Calculated properties

the (10-10) wurtzite boron phosphide surface (film thickness 16.6 Å) was studied in LDA, where its electron affinity equals 4.7 eV.